DFT-HSE06 gives a complex of a substitutional Ga dopant and a substitutional N dopant in Ge (at the measured lattice, charge -1, spin 1/2, about C3v symmetry, nucleus: Ge with 4 Ge at 2.45 to 2.46 Å, 9.67 Å from the atom with the most spin, mean of 3 alike) (remark: the cell is far too small for this state; sensitive to the k-mesh; rough, as it's sensitive to the k-mesh; the isotropic part lacks core polarization) an a<sub>iso</sub>(⁷³Ge) of -6.23 MHz and an anisotropic ⁷³Ge hyperfine coupling constant b (A∥ = a + 2b) of -0.15 MHz.
PBEsol on HSE06 geometries predicts that a germanium–oxygen divacancy in α-quartz GeO<sub>2</sub> (charge +1, spin 1/2, about C1 symmetry, nucleus: Ge with 4 O at 1.70 to 1.92 Å, part of the defect, 4.25 Å from the atom with the most spin) (remark: the isotropic part lacks core polarization) has an a<sub>iso</sub>(⁷³Ge) of 0.05 MHz and an anisotropic ⁷³Ge hyperfine coupling constant b (A∥ = a + 2b) of -0.03 MHz.